Simulation summary

r2SCAN gives Cd4S3Se [I4/mmm, #139] a minimum optical phonon frequency ω_min at the Γ point (imaginary modes negative) of 52.17 cm^-1.
HSE06 predicts that In2GaAlP4 [Pm, #6] (uniaxially strained by -3% along [010]) has a minimum optical phonon frequency ω_min at the Γ point (imaginary modes negative) of 56.13 cm^-1.
PET-OMat-S (machine-learned potential) gives Li2BeSiTe4 [I-4, #82] a minimum optical phonon frequency ω_min at the Γ point (imaginary modes negative) of 51.03 cm^-1.
HSE06 gives Cs2Na2HgAs2 [R-3m] a minimum optical phonon frequency ω_min at the Γ point (imaginary modes negative) of 26.73 cm^-1.
SevenNet-l3i5 (machine-learned potential) gives AlB2P2Sb [P3m1] a minimum optical phonon frequency ω_min at the Γ point (imaginary modes negative) of 105.6 cm^-1.
r2SCAN predicts that potassium hexafluorotantalate [P4_2/mcm, #132] (cell parameters taken from AgTaF6) has a minimum optical phonon frequency ω_min at the Γ point (imaginary modes negative) of -74.60 cm^-1, a ⟨ε_∞⟩ of 2.140, a static refractive index n(0) averaged over directions of 1.463 and a Δn (n_e − n_o) of 0.009.
PBEsol predicts that silver dicyanamide [Pnma, #62] (ε_biax = +2% in the (001) plane) has a minimum optical phonon frequency ω_min at the Γ point (imaginary modes negative) of -30.62 cm^-1, a ⟨ε_∞⟩ of 3.604 and a static refractive index n(0) averaged over directions of 1.899.
HISS gives HfMo4 [R-3m] a minimum optical phonon frequency ω_min at the Γ point (imaginary modes negative) of 171.2 cm^-1.